DFT results

Formula; Symmetry; System; Theory; Remark; Result
aqueous-phase peracetic acid oxidation of the Si-Sn bond in a SiH3-SnH3 cluster representing SiGeSn; -; 3 further explicit waters, etchant at 1 mol/L, a second alternative to the lowest path found, multistep oxidation; r2SCAN-D4/SMD//B3LYP-D4; "this method missed its lab check; rough, as a constrained structure stands in for a saddle"; overall free-energy barrier ΔG‡ (25 °C, largest climb from the reactants or any earlier minimum) 85.7 kJ/mol
V_As with 2 H added near the interface of Al2O3 on As-terminated In0.5Ga0.5As(001); -; 1.1 Å into the In0.5Ga0.5As from its upper (001) interface with Al2O3, arsenic-terminated (interface 1); hybrid DFT (HSE06); one site in one model; net spin magnetic moment in charge state -1 0.00 μB
monoclinic zirconia; P21/c; Se(O) center, O site type: 3 × Zr at mean 2.09 Å, spin polarization 1 μB at q = +1 and 0 μB at q = 0; DFT (r2SCAN); "it has rearranged away from the named sites; one charge is never the lowest (negative U); such values missed their lab check"; "Franck–Condon shift d_FC in charge state +1, from the geometry of charge state 0 0.86 eV; S (q = +1, from the q = 0 geometry) 26; 1D effective phonon energy ħΩ, charge +1, +1/0 CCD 26 meV; Franck–Condon shift d_FC in charge state 0, from the geometry of charge state +1 1.06 eV; S (q = 0, from the q = +1 geometry) 30; 1D effective phonon energy ħΩ, charge 0, +1/0 CCD 29 meV"
non-crystalline In-Ga oxide of metal composition In:Ga = 3:1; -; O atom (bonded to 4 In at 2.11 to 2.25 Å), defect-free quenched configuration #7; DFT (r2SCAN); "such values missed their lab check; a learned potential made the glass"; "nuclear quadrupole coupling constant C_Q of ¹⁷O 3.58 MHz; quadrupole asymmetry parameter η 0.65"